Computed values

## SrCu2Ge2 (I4/mmm), (100) surface, 6.3 Å film
DFT (PBE) results
work function: 3.96 eV

## HfSnS2Se2 (Cm), sheet, 1 layer
SevenNet-0 (machine-learned potential) results
remark: doubtful: it includes the strain energy of another functional's geometry
formation energy: -0.92 eV/atom

## tetragonal rhenium molybdenum oxide (ReMoO6) (P4mm), Nb-on-Mo substitution, 1 in 4
DFT (PBEsol) results
remark: doubtful: it includes the strain energy of another functional's geometry
substitution energy: -1.53 eV

## hexagonal intermetallic ThRhGa (P-62m)
r2SCAN meta-GGA results
volume: 20.3 Å³/atom

## tetragonal tantalum niobium tungsten carbide (TaNbWC3) (I4mm)
r2SCAN meta-GGA results
density of states within about 0.4 eV of the Fermi level: 0.349 states/eV per atom

## trigonal Cr3TaCN3 (P3m1), (11-20) slab, 4.1 Å film
DFT (PBE) results
remark: doubtful: it includes the strain energy of another functional's geometry
surface energy: 2.55 J/m2

## titanium tin selenide (TiSnSe4), 2D sheet
PW91 results
density of states within about 0.4 eV of the Fermi level: 0.286 states/eV per atom

## orthorhombic antimony selenide iodide (SbSeI) (Pnma), Te-on-I substitution, 12.5% Te
RPBE+D3(BJ) results
net spin moment of the cell: 0.999 μB
largest spin moment on one atom: 0.674 μB

## monoclinic scandium gallium oxide (ScGa3O6) (Cm), neutral Ga vacancy (site 1 of 3), 30-atom cell, from the pure elements
r2SCAN meta-GGA results
remark: doubtful: it includes the strain energy of another functional's geometry
formation energy: 9.03 eV

## Ni3Si (Pm-3m), (111) surface, 6.0 Å film
RPBE results
theoretical band gap: 0.00 eV
measured: bulk Ni3Si (Pm-3m): band gap = 0 eV (metallic, no gap)

## cubic trimagnesium diarsenide (Mg3As2) (Pn-3m)
PW91 results
electron effective mass: 0.08 m_e

## NaCrSe2 (R-3m), (11-20) surface, 7.4 Å film
PBEsol+U results
ionization potential: 4.53 eV

## tetragonal AlSi2TaO8 (I-4m2), neutral O self-interstitial, 24-atom cell
DFT-LDA results
largest shift of a host atom: 0.498 Å

## monoclinic ordered In0.2Al0.8P0.6As0.4 (Cm), neutral P vacancy (next to 3 Al and 1 In), 30-atom cell
PBE0 results
theoretical widest gap near the Fermi level: 0.337 eV
theoretical gap between filled and empty levels: 0.000 eV
net spin moment of the cell: 1 μB
largest spin moment on one atom: 0.088 μB

## cubic gold (Au) (Fm-3m), (111) slab, 9.4 Å film
WC results
remark: doubtful: it includes the strain energy of another functional's geometry
surface energy: 0.98 J/m2
measured: Au (Fm-3m): mean surface energy = 1.4 J/m² (solid-vapor)

## trigonal cesium rubidium tin iodide (CsRb2Sn3I9) (P-3m1)
DFT (PBE) results
electron effective mass: 0.09 m_e